- Ca2In2O5 [Pnma]: r²SCAN, quasi-harmonic to first order average linear CTE at 300 K (r2SCAN) 8.4 10⁻⁶/K, average linear thermal expansion coefficient from 300 to 1000 K calculated with r2SCAN 9.7 10⁻⁶/K, r2SCAN-calculated mean Grüneisen constant at 300 K 1.09, r2SCAN thermal pressure coefficient at 300 K 2.60 MPa/K
- (111)-oriented Cs2LiScF6 surface [Fm-3m]: r²SCAN surface energy 0.20 J/m²
- NaSbO3 [Cmcm]: r²SCAN crystal density 5.44 g/cc, formation energy with respect to competing phases 52 meV/atom, cohesive energy 4.17 eV per atom [measured: NaSbO3 (brizziite, R-3): density 4.95 g/cm³ (calculated from X-ray cell)]
- Y4C3 [I-43d], carriers: electrons: full matrix elements in PBEsol, on HSE06's bands μ_n computed using full matrix elements 120 cm²/(V s)
- SrCaZnP2 [Cmc2_1]: HSE06 assured p-type complexity factor at the HSE06 level 1.7, assured hole density-of-states effective mass (HSE06) 0.60 m_e, HSE06 Fermi surface complexity factor for electrons 3.7, HSE06 electron effective mass along the lightest direction 0.37 m_e, maximum eigenvalue of the electron effective mass tensor at the HSE06 level 6.38 m_e, min[E_CB2(k) − E_CB1(k)] for k near the CBM (HSE06) 1.09 eV
- HfNbCu [P4/nmm]: r²SCAN ΔH_f -0.10 eV per atom
- NiIr2Sn3 [P-6m2]: r²SCAN ΔH_f -0.05 eV per atom
- Os2IrAl4 [I4/mmm]: r²SCAN crystal density 11.89 g/cc, formation energy with respect to competing phases 9 meV/atom, cohesive energy 6.10 eV per atom, D(E_F) 0.22 per eV per atom
- Ir3AlGe3 [P4_12_12]: r²SCAN ΔH_f -0.46 eV per atom
- Tl3NbS4 [I-43m]: HSE06 calculated electronic band gap 3.13 eV [measured: band gap 2.58 eV]
- Ho2Cu2In [P4/mbm]: r²SCAN volume 20.6 Å^3/atom
- AgGeSbSe3 [P3_1]: r²SCAN total magnetic moment per atom 0.00 μB/atom